Simulation summary

| Formula | Space group | Case | Functional | Remark | Result |
|---|---|---|---|---|---|
| a-HfO₂ slab with 6.7 surface OH per nm² | - | reaction [C5H7O2]* + Ru(tmm)(CO)3 → [C5H7O2]Ru(tmm)(CO)2* + CO (Ru(tmm)(CO)3 = tricarbonyl(trimethylenemethane)ruthenium) at a full inhibitor layer of acetylacetone (enol) (bound by Hacac + OH* → C5H7O2* + H2O; 3.3 per nm²), less one molecule per cell,, cell footprint 1.19 nm², gas pressure set to 10 Pa | transition-state theory on ωB97M-V//r2SCAN+rVV10 | not checked against measurements; one patch of a glass that a learned potential made; with estimated vibrations | Ea for desorption of the gaseous product (Arrhenius, 250 °C) 0.12 eV; base-10 logarithm of the product desorption rate constant in s⁻¹ at 250 °C 12.7 |
| bare, unpassivated NiSi(010) (space group No. 62, Pnma setting, b shortest) | - | adsorbed atomic N, adsorbate coverage of 0.89 per nm² | r2SCAN on r2SCAN+rVV10 geometries | the thin slab distorts; the surface is metastable, as it has a lower form | work function with the adsorbate present 4.88 eV |
| amorphous InGaZnO4 of low density (5.53 g/cm³) | - | Zn atom (bonded to 4 O at 1.93 to 2.14 Å), defect-free, quenched sample 5 | LAK on r2SCAN geometries | such values missed their lab check; a learned potential made the glass | C_Q (e²qQ/h) of ⁶⁷Zn 17.5 MHz |
| gaseous AsEt3 | - | name: triethylarsine | ωB97M-V//ωB97X-D3(BJ) | - | vertical IP 8.29 eV; adiabatic ionisation energy 7.65 eV |
| α-AlF3(01-12) at its fivefold site | - | reaction Al* + 3 F* + 2 SiCl4(g) → Al vacancy + AlFCl2(g) + 2 SiFCl3(g) at a top Al atom (originally bonded to 5 F), 1.92 nm² cell | HSE06-D3(BJ)//r2SCAN+rVV10 | r2SCAN+rVV10 missed its lab check on which materials etch | ΔE_rxn per atom removed (overall reaction) 4.67 eV |
| wurtzite-type GaN with lithium substituted on 8.33% and phosphorus on 8.33% of the cation sites | - | no applied stress, one SQS realization with cell contents Ga₄₀Li₄P₄N₄₈, uniformly poled (one domain) | DFT (LDA) | not checked against measurements; functionals disagree widely | piezoelectric stress constant e33 0.53 C m⁻² |
| Si | - | Zn_Si–Pt_Si, total spin moment of 0 μB in the 0 charge state and 1 μB in the -1 charge state | hybrid DFT (HSE06) | - | mass-weighted displacement ΔQ between charge states 0 and -1 3.65 amu^½ Å; maximum atomic displacement between charge states 0 and -1 0.21 Å |
| Hf₀.₅Zr₀.₅O₂:Si (6.25 cat%) in the monoclinic P21/c phase | - | epitaxially strained to the (001) plane of the polar phase at -3% biaxial strain, in its own lowest-energy orientation, single Hf₁₅Zr₁₅Si₂O₆₄ SQS | DFT (LDA) | not checked against measurements; the monoclinic phase is strongly distorted | energy relative to the polar orthorhombic Pca2_1 film -28.6 meV per formula unit |
| BaTiO3 | P4mm | (100) surface, tetragonal perovskite structure, 15.9 Å slab, relaxed in the 1×1 cell, cut between atomic planes 1.99 Å apart, with Ti and O outermost on one side and Ba and O on the other, on the side cut with Ba and O outermost, for the O atom 1.89 Å below the outermost atom | DFT (r2SCAN) | in r2SCAN the structure is unstable, or nearly so, even before it's strained; may depend on the slab's thickness | z − z_bulk (z along the outward surface normal) 0.04 Å; magnitude of the lateral shift from the unrelaxed bulk position 0.03 Å; QTAIM atomic charge -1.29 e; shortest O-Ti interatomic distance 1.859 Å |
| Al(C₂H₅)₃F* + IrF₅* -> Al(C₂H₅)₂F* + Ir(C₂H₅)F₅* on Al/Ir-terminated IrAl (110) | - | - | rev-vdW-DF2 | this method puts whole depositions too far uphill; a bond is so stretched that an adsorbate may be little more than its pieces | energy of reaction with all species adsorbed separately 0.37 eV |
| TiSi₂ (titanium silicide) | Fddd, no. 70 | (010) face, outer planes as cut: Si/Si/Ti/Si at depths of 0.0/0.6/1.4/2.1 Å, axes: 4.8 × 8.3 × 8.5 Å | optB88-vdW//rev-vdW-DF2 | not checked against measurements; in this method the crystal is unstable against its neighbouring phases | surface formation energy (at mid-range chemical potentials) 1.9 J m-2 |
| gaseous SF5Br⁺ | - | doublet, cation of: bromopentafluorosulfur | ωB97X-D3(BJ) | - | Hirshfeld partial charge on sulfur 0.64 e; min. signed Hirshfeld charge on one F atom -0.02 e; most positive Hirshfeld charge on a single F atom 0.02 e; Hirshfeld partial charge on bromine 0.41 e; Hirshfeld Nα − Nβ for the S atom 0.00; least positive Hirshfeld spin population of any fluorine atom 0.00 |
| bare Cu(111) slab | - | inhibitor layer of N,N-dimethylaniline (bound by PhNMe2 → C8H10N* + ½ H2), 0.7 molecules per nm² in a 1.48 nm² surface cell | r2SCAN+rVV10 | this layer may not form | mean interatomic distance of the C-Cu bonds to the surface 2.07 Å; average Bader charge on each molecule's largest adsorbed fragment -0.04 e; change in surface dipole moment per simulation cell from the uninhibited surface (positive when its positive end faces outward) 0.71 e Å |
| TiAlN₂ (titanium aluminum nitride) | I4₁/amd, no. 141 | Fᵢ, most stable site, F takes a site of N and pushes that atom out, F next to 2 Al and 3 Ti and 1 N, host N displaced off the lattice sites, F taken from F2 gas | r2SCAN+rVV10 on rescaled r2SCAN geometries | not checked against measurements | solution energy E_sol excluding zero-point energy 1.85 eV; energy of dissolution (r2SCAN ZPVE included) 1.89 eV |
| substrate-free (2̄01) film of beta-Ga₂O₃ (C2/m) made up of 6 cationic layers | - | hkl for a 12.2 × 3.0 × 5.8 Å cell, 2×1 in-plane cell, +2 HCl per face per 45 Å² | r2SCAN+rVV10 | not checked against measurements | surface formation energy (mean of both faces, relative to the crystal and free HCl at 0 K) -0.2 J m-2; energy relative to the bulk β (C2/m) phase and free HCl at 0 K -36.3 meV per cation; ΔE per adsorbed HCl with respect to the clean film (negative when adsorption is favored) -2.025 eV |
| RuO(OH)/Ru(101̄1) | - | - | rev-vdW-DF2 | - | q_Bader(ads) -0.87 e; change in work function due to adsorption of one adsorbate per 0.93 nm² -0.32 eV; highest-frequency harmonic mode of the adsorbate 3583 cm-1 |